[DFT (r2SCAN)] Hf3W3C4Si2 (P3m1, #156), neutral vacant Hf site (Va_{Hf}) (site 3 of 3), 48-atom cell, chemical potentials of the pure elements (remark: doubtful: the cells may differ in a second way, such as a distortion that only some of them made, so their differences needn't come from the stated change): formation enthalpy = 6.13 eV